Computed values

1. Tl2TiCl6 in Fm-3m: r2SCAN+rVV10 formation enthalpy -1.68 eV/atom; vs experimental value: formation enthalpy -1330 kJ/mol, or -1.532 eV/atom
2. In2WO4 in P-3m1: r2SCAN meta-GGA formation enthalpy -1.65 eV/atom
3. Li2NiH7 in Fm-3m: r2SCAN meta-GGA formation enthalpy -0.02 eV/atom
4. CaCuZn₂Al₄ in P4/mmm, tetragonal: r2SCAN meta-GGA formation enthalpy -0.29 eV/atom
5. MgInGaTe₄ in I4̄, tetragonal: r2SCAN+rVV10 formation enthalpy -0.59 eV/atom
6. NdAl₃C₃ in R3m, rhombohedral: r2SCAN+rVV10 formation enthalpy -0.30 eV/atom
7. AlCrN₂ in R3̄m, rhombohedral: r2SCAN meta-GGA formation enthalpy -1.16 eV/atom
8. Cs₇Tl₅In₂ in Cm, monoclinic: DFT (PBE) formation enthalpy -0.11 eV/atom
9. Sc₄FeOsTl₂ in P4/mmm, tetragonal: r2SCAN meta-GGA formation enthalpy -0.34 eV/atom
10. LiNiPtGa₄ in P4/mmm, tetragonal: r2SCAN meta-GGA formation enthalpy -0.55 eV/atom
11. KReBr4Cl2 in C2/c: r2SCAN meta-GGA formation enthalpy -0.94 eV/atom
12. Sc₄Be₅Si₃ in Pmm2, orthorhombic: DFT (PBE) formation enthalpy -0.46 eV/atom
13. Rh₃Te₄ in Fd3̄m, cubic: DFT (PBE) formation enthalpy -0.35 eV/atom
14. Th₂SbN₂ in Cmce, orthorhombic: DFT (PBE) formation enthalpy -1.52 eV/atom
15. CsCaCl3 in P63/mmc: r2SCAN+rVV10 formation enthalpy -2.66 eV/atom
16. Y₂RuIrGa₂ in P2₁/m, monoclinic: DFT (PBE) formation enthalpy -0.70 eV/atom